According to DFT-r2SCAN, Sr3W2O9 (C2/c) has a formation enthalpy of -2.92 eV per atom. According to DFT-r2SCAN, intermetallic Ir3Zn5 (Cmmm) has a formation enthalpy of -0.23 eV per atom. According to r2SCAN+rVV10, GeAsTe3 (R-3) has a formation enthalpy of -0.02 eV per atom. According to DFT-r2SCAN, thortveitite-type In2Ge2O7 (C2/m) has a formation enthalpy of -1.82 eV per atom. At the DFT-r2SCAN level, ordered AgInSe0.5S1.5 (C2) shows a formation enthalpy of -0.57 eV per atom. At the DFT-r2SCAN level, Ho4Tl5 (P63/mcm) shows a formation enthalpy of -0.39 eV per atom. According to r2SCANh, Zn16Hg7Mg8CaS32 (P-42m) has a formation enthalpy of -1.03 eV per atom. At the DFT-r2SCAN level, CaBi2Nb2O9 (Cmc21) shows a formation enthalpy of -2.50 eV per atom. At the SCAN level, LiTaO2 (lithium tantalum oxide) (P63/mmc) shows a formation enthalpy of -2.58 eV per atom. According to r2SCAN+rVV10, RbPrCdTe3 (rubidium praseodymium cadmium telluride) (Cmcm) has a formation enthalpy of -1.29 eV per atom. According to r2SCAN+rVV10, CrCuAs2Se6 (C2) has a formation enthalpy of -0.23 eV per atom. At the DFT-r2SCAN level, Ta2Nb3C4 (tantalum niobium carbide) (C2/m) shows a formation enthalpy of -0.69 eV per atom.